DFT results

| Formula | Space group | Case | Theory | Result |
|---|---|---|---|---|
| triclinic nickel metavanadate | - | (010) face | r2SCAN+U | adsorption energy of atomic hydrogen on a surface anion -0.41 eV |
| Mn24Si8O32ClF15 | P1 | - | r2SCAN+U | maximum on-site magnetic moment 4.23 μ_B; J_s 0.00 T; ferromagnetic stabilization energy relative to the lowest competing magnetic order -23 meV per magnetic atom |
| stannite CuZn2InS4 | I-42m | - | the study of doping limits (r2SCAN, against HSE06's band edges) | n-type doping limit below the conduction band minimum 0.43 eV; lowest Fermi level attainable by p-type doping, referenced to the VBM 0.43 eV; higher of the two doping limits, each measured into the gap from its band edge 0.43 eV |
| Sc2Co5GaB2 | P4/mbm | - | r²SCAN | formation energy per atom -0.5 eV per atom |